Computed values

| Formula | Symmetry | Case | Functional | Remark | Result |
|---|---|---|---|---|---|
| BiSbO₃ | P2₁ | - | SevenNet-0 (machine-learned potential) | - | mean atomic volume 17.2 A^3/atom |
| MgCd₂HgTe₄ | Amm2 | - | TASK | - | theoretical widest gap in the density of states around EF 1.346 eV; theoretical energy gap between occupied and unoccupied states 1.346 eV |
| trirutile-type nickel tantalate | - | Mn_Ta center, sublattice concentration 1/8 | HISS | - | theoretical widest gap in the density of states around EF 2.369 eV; theoretical energy gap between occupied and unoccupied states 0.205 eV; largest single-site spin moment (m_max) 2.887 Bohr magnetons |
| Pb₄SnTe₅ (1 0 0) | Immm | 6.8 Å thin film | HSE03 | - | ionization energy 4.40 eV |
| AgCuIn₂Te₂S₂ | Fmm2 | - | HSE | - | theoretical band gap 0.48 eV |
| Ga₄Al₄P₇As | Cm | Si_P center (site 6 of 7), sublattice concentration 1/21 | r2SCAN+SOC | doubtful: it includes the strain energy of another functional's geometry | substitution energy E_sub 2.73 eV |
| zinc diphosphide (1 0 0) | Pna2₁ | 4.6 Å thin film | WC | doubtful: it includes the strain energy of another functional's geometry | specific surface energy 0.65 J m-2 |
| Ti3VC3 | Cmcm | - | optB88-vdW | doubtful: the average over energy may be far from the value at the Fermi level itself, and can even change the other way | density of states N(E) averaged over approximately EF ± 0.4 eV 0.467 states/eV per atom |